| formula | symmetry | case | method | remark | top optical phonon [cm⁻¹] |
|---|---|---|---|---|---|
| Ba3Sr3P3ICl2 | #8 | -1.2% (001) biaxial strain | GGA-PBEsol | without LO-TO splitting | 252 |
| AuSbSn | #129 | - | GGA-PBEsol | without LO-TO splitting | 127 |